{"compound": "InScAl2O6(010) surface", "space_group": "P21/c", "system": "10.3 Å film", "method": "DFT (PBE)", "mean nearest-neighbour distance [Å]": 1.853, "film thickness t from the outermost nuclear positions [Å]": 9.211, "minimum distance between any two atoms [Å]": 1.733}
{"compound": "PbCdS2", "space_group": "R-3m", "system": "In substituting for Pb, 1 in 7", "method": "DFT (PBEsol)", "lattice parameter along the a axis [Å]": 3.986, "c lattice constant [Å]": 19.46, "mean dopant–neighbour distance over the 6 closest atoms [Å]": 2.841, "atomic volume change ΔΩ/Ω_0 [%]": -1.111}
{"compound": "rock-salt YN", "space_group": "Fm-3m", "system": "(110) surface, 6.9 Å film", "method": "SCAN", "remark": "doubtful: it includes the strain energy of another functional's geometry", "specific surface energy [J/m2]": 2.24}
{"compound": "TiOsP", "space_group": "P31m", "system": "V_P^0 (next to 6 Os and 3 Ti), 27-atom cell, from the pure elements", "method": "MACE-MPA-0 (machine-learned potential)", "ΔE_f [eV]": 2.28}